First-principles data

formula	case	theory	remark	log k (base 10, k in s⁻¹) for the surface reaction from the adsorbed state at 250 °C
amorphous SiO₂ surface bearing 4.1 OH groups per nm²	reaction O-[C4H12NSi]* + Ta(NMe2)5 → O-Ta(NMe2)4* + [C4H12NSi]NMe2 (Ta(NMe2)5 = pentakis(dimethylamido)tantalum) at a full inhibitor layer of bis(dimethylamino)dimethylsilane (bound by SiMe2(NMe2)2 + H* → SiC4H12N* + C2H7N; 2.1 per nm²), 1.45 nm² supercell, gas pressure 10 Pa	transition-state theory on ωB97M-V//r²SCAN+rVV10	not checked against measurements; a higher saddle may lie on the way; an unconfirmed saddle; one patch of a glass that a learned potential made; the slab has a lower form; with estimated vibrations	-21.5